First-principles data

According to DFT-LDA, cubic LiNbPtZn (space group F-43m) has an effective mass of electrons of 0.19 m0.

According to GGA-PBEsol, Ga2Sc2AlN5 (space group R3m) (remark: without LO-TO splitting) has a maximum zone-center phonon frequency (no LO-TO splitting) of 711 cm-1.

At the MACE-MPA-0 (machine-learned potential) level, rhombohedral SnPb<sub>3</sub>S<sub>3</sub>Se (space group R3m) (remark: without LO-TO splitting) shows a maximum zone-center phonon frequency (no LO-TO splitting) of 247 cm-1.

According to r²SCAN, SrVF6 (space group R-3m) (+2% biaxial strain in the (11-20) plane) has a largest on-site spin moment of 0.832 μ_B, an energy relative to the unstrained structure of 0.523 meV per atom and a mean in-plane normal stress in the tension-positive convention of 1.016 GPa.

At the GGA-PBEsol level, cubic NaPbIrH<sub>6</sub> (space group F-43m) shows an isotropic Poisson ratio (VRH) of 0.336, a longitudinal acoustic velocity (polycrystalline average) of 3.028 km s⁻¹, a speed of sound (shear waves, polycrystal) of 1.504 km s⁻¹ and a Debye temperature derived from elastic moduli of 225.1 K.

At the GGA-PBEsol level, tetragonal Cs<sub>2</sub>MoF<sub>5</sub> (space group P4/mmm) (under biaxial strain of -1.5% in the (001) plane) (remark: not the ground state) shows a largest on-site spin moment of 1.858 μ_B, an energy relative to the unstrained structure of 1.178 meV per atom and a mean in-plane normal stress in the tension-positive convention of -0.573 GPa.

At the r²SCAN50 level, monoclinic HgAs<sub>2</sub>S<sub>4</sub> (space group C2/m) shows a computed band gap of 4.30 eV.

At the r²SCAN level, AlP (space group P42/mnm) (+3% biaxial strain in the (100) plane) shows a lowest zone-centre optic mode frequency (negative when imaginary) of 62.67 cm-1, an average high-frequency dielectric constant of 7.239 and a direction-averaged n(0) of 2.691. In the lab, unstrained AlP (sphalerite, F-43m) shows an electronic permittivity of 7.5 (derived from refractive index measurements). In the lab, unstrained AlP (zincblende, F-43m) shows a refractive index of 3 (300 K).

According to r²SCAN+rVV10, tetragonal CoGa<sub>2</sub>Se<sub>4</sub> (space group I-42m) (under biaxial strain of +0.75% in the (001) plane) has a largest on-site spin moment of 2.376 μ_B, an energy relative to the unstrained structure of 0.670 meV per atom and a mean in-plane normal stress in the tension-positive convention of 0.609 GPa.

At the optB88-vdW level, orthorhombic ZrMo<sub>5</sub> (space group Cmmm) shows a DOS near E<sub>F</sub> (about ±0.2 eV) of 0.516 states/eV per atom.

According to r²SCAN, monoclinic Y<sub>2</sub>Fe<sub>2</sub>CSi<sub>2</sub> (space group C2/m) (remark: without LO-TO splitting) has a maximum zone-center phonon frequency (no LO-TO splitting) of 860 cm-1.

According to WC, tetragonal LaAuGa<sub>6</sub> (space group P4/mmm) has a formation energy of -0.46 eV per atom.